{"formula": "MgAgSn", "sg": "I4/mmm", "case": "(110) surface, 9.0 Å film", "xc": "r2SCAN+SOC", "calculated band gap Eg [eV]": 0.0}
{"formula": "AgBrCl", "case": "neutral Ag vacancy in a sheet, 36-atom cell, from the pure elements", "xc": "LDA", "remark": "doubtful: it includes the strain energy of another functional's geometry", "formation energy [eV]": 1.7}
{"formula": "La₃RhPt₂In₃(10-10) surface", "sg": "No. 189", "case": "19.9 Å film", "xc": "PBEsol", "work function Φ [eV]": 3.1}
{"formula": "ordered Mg₀.₂₅Cd₀.₇₅Te", "sg": "No. 215", "case": "gallium atom occupying a cadmium lattice site (Ga_Cd), 1 in 12", "xc": "r2SCAN", "remark": "doubtful", "total magnetization of the cell [Bohr magnetons]": 0.500, "maximum local spin moment [Bohr magnetons]": 0.126}
{"formula": "CaNi₂Pd₂Ga₆", "sg": "No. 38", "xc": "HSE06", "volume per atom [Å³ per atom]": 16}
{"formula": "Ge2O3", "sg": "R-3", "xc": "r2SCAN+rVV10", "calculated band gap Eg [eV]": 3.1}
{"formula": "Pd₅Ni(1 1 0) surface", "sg": "No. 123", "case": "3.8 Å film", "xc": "PBEsol+DMFT", "calculated band gap Eg [eV]": 0.0}
{"formula": "Hf4N3", "sg": "R3m", "case": "Nb substituting for Hf (site 2 of 4), 1 in 16", "xc": "PBEsol", "density of states N(E) averaged over approximately EF ± 0.4 eV [states/eV per atom]": 0.430}
{"formula": "La3Cu", "sg": "Pnma", "case": "K substituting for La (15-fold site), 1 in 24", "xc": "WC", "density of states N(E) averaged over approximately EF ± 0.4 eV [states/eV per atom]": 1.340}
{"formula": "D019 Ni₃In", "case": "palladium atom occupying a nickel lattice site (Pd_Ni), 1 in 18", "xc": "HSE06", "remark": "doubtful: the cell isn't fully relaxed", "substitution energy E_sub [eV]": -1.4}
{"formula": "Sr2Cu", "sg": "I4/mcm", "xc": "r2SCAN+rVV10", "density of states N(E) averaged over approximately EF ± 0.4 eV [states/eV per atom]": 0.773}
{"formula": "Ba₂AuAg₃Sn₄", "sg": "No. 115", "case": "neutral silver monovacancy (V_Ag) (5-fold site), 30-atom cell", "xc": "r2SCAN+SOC", "density of states N(E) averaged over approximately EF ± 0.4 eV [states/eV per atom]": 0.474}
{"formula": "WMn₄Ru", "sg": "No. 216", "case": "titanium atom occupying a tungsten lattice site (Ti_W), 1 in 4", "xc": "r2SCAN", "substitution energy E_sub [eV]": -0.5}
{"formula": "SrCaAu2Zn2", "sg": "P-3m1", "case": "(11-20) surface, 11.3 Å film", "xc": "HSE12s", "remark": "doubtful: it includes the strain energy of another functional's geometry", "surface energy [J m-2]": 0.8}
{"formula": "K₂TlBr₃(0 0 1) surface", "sg": "No. 71", "case": "13.9 Å film", "xc": "HSE12", "E_vac − E_CBM [eV]": 1.2}
{"formula": "KAuBr₃", "sg": "No. 12", "xc": "PBEsol", "remark": "without LO-TO splitting", "top zone-centre optical mode [cm⁻¹]": 239}
{"formula": "NaAlP2Se6", "case": "neutral Al vacancy in a sheet, 40-atom cell", "xc": "TM", "work function Φ [eV]": 6.1}
{"formula": "RbBeI₃", "sg": "No. 12", "case": "selenium atom occupying an iodine lattice site (Se_I) (3-fold site), 1 in 18", "xc": "r2SCAN", "total magnetization of the cell [Bohr magnetons]": 1, "maximum local spin moment [Bohr magnetons]": 0.414}
{"formula": "copper sesquioxide(0 1 0) surface", "sg": "No. 43", "case": "5.9 Å film", "xc": "r2SCAN+D3(BJ)", "E_vac − E_CBM [eV]": 6.7}
{"formula": "Y5Ge3", "sg": "P63/mcm", "case": "Pt substituting for Ge, 1 in 12", "xc": "HSE06", "density of states N(E) averaged over approximately EF ± 0.4 eV [states/eV per atom]": 0.468}
{"formula": "Te₃SeO₈", "sg": "No. 5", "xc": "PBEsol", "ε(0)": 39}
{"formula": "K₂MoCl₄Br₂", "sg": "No. 12", "xc": "LDA", "remark": "doubtful: it includes the strain energy of another functional's geometry", "formation energy per atom [eV per atom]": -1.5}
{"formula": "CdHg₄Se₂Te₃(1 0 0) surface", "sg": "No. 119", "case": "6.8 Å film", "xc": "AM05", "E_vac − E_CBM [eV]": 4.1}
{"formula": "MgYNiCu", "sg": "F-43m", "case": "neutral Mg-on-Cu antisite, 32-atom cell, from the pure elements", "xc": "r2SCAN", "formation energy [eV]": 0.6}
{"formula": "CdHg₂S₃", "sg": "No. 44", "xc": "vdW-DF3-opt2", "remark": "doubtful: it includes the strain energy of another functional's geometry", "formation energy per atom [eV per atom]": -0.4}
{"formula": "CsCaInBr₆", "sg": "No. 149", "xc": "PET-OMat-S (machine-learned potential)", "volume per atom [Å³ per atom]": 43}
{"formula": "Ta4Al2CN", "sg": "P-3m1", "case": "(11-20) surface, 7.5 Å film", "xc": "HISS", "remark": "doubtful: it includes the strain energy of another functional's geometry", "surface energy [J m-2]": 2.8}
{"formula": "PuZn₂", "sg": "No. 227", "xc": "r2SCAN", "total magnetic moment per atom [μB/atom]": 1.8}
{"formula": "V₅Se₄", "sg": "No. 87", "case": "yttrium atom occupying a vanadium lattice site (Y_V) (12-fold site), 1 in 15", "xc": "PET-OMat-S (machine-learned potential)", "substitution energy E_sub [eV]": 1.2}
{"formula": "La4H11F", "sg": "Cm", "xc": "PBEsol", "directional harmonic mean hole mass ⟨1/mh*⟩⁻¹ [m₀]": 0.400, "enthalpy of mixing ΔH_mix from the P63/mmc end members LaF₃ and LaH₃ [meV per atom]": 6.256}
{"formula": "V₁₅Al", "sg": "No. 221", "case": "neutral boron interstitial defect (Bᵢ), 32-atom cell", "xc": "TM", "density of states N(E) averaged over approximately EF ± 0.4 eV [states/eV per atom]": 1.259}
{"formula": "monoclinic lithium barium orthophosphate", "case": "arsenic atom occupying a phosphorus lattice site (As_P), 1 in 6", "xc": "MS0", "remark": "doubtful: it includes the strain energy of another functional's geometry", "substitution energy E_sub [eV]": 4.3}